Simulation summary

monoclinic rubidium thallium indium bromide (RbTl₂InBr₄) (P2/m), Tl_Br× defect (next to 1 In, 2 Rb and 3 Tl), simulation box of 32 atoms | PBEsol (remark: doubtful: the moment doesn't fit the electron count, so bands are partly filled on this k-mesh) | net spin magnetic moment per cell 1 Bohr magnetons | maximum spin magnetic moment on a single atom 0.224 Bohr magnetons
CsCrI3 (Pbcn), Cl substituting for I (site 1 of 2), 1 in 24 | HSEsol (remark: doubtful) | computed maximum gap around the Fermi energy 1.160 eV | computed HOMO-LUMO gap 1.160 eV
rhombohedral Ga₃Al₄P₄As₃ (R3m), Vac_Ga× defect (site 3 of 3), 42-atom supercell, referenced to the pure elements | MACE-MPA-0 (machine-learned potential) | ΔEf 2.79 eV
CdO (Fm-3m) | rev-vdW-DF2 | N(E) within ~0.4 eV of EF 0.305 states/eV per atom
monoclinic ordered MoSe₀.₅Te₁.₅ (Cm), freestanding sheet, 3 monolayers | HSE06 (remark: doubtful) | CBM depth below vacuum 4.45 eV
orthorhombic YLuCl₃F₃ (Fmm2) | PET-MAD-S 1.6 (machine-learned potential) | maximum zone-centre vibrational frequency of the computational cell 548.2 1/cm
orthorhombic iron cobalt silicide (FeCoSi) (Pnma), (010)-oriented surface, 5.6 Å thick film | MACE-MPA-0 (machine-learned potential) | E_surf 2.36 J/m²
triclinic Pb₆STe₅ (P1̄), Sb_Pb defect (next to 1 S and 5 Te), 1-in-12 replacement | PET-MAD-S 1.6 (machine-learned potential) | substitution energy 1.38 eV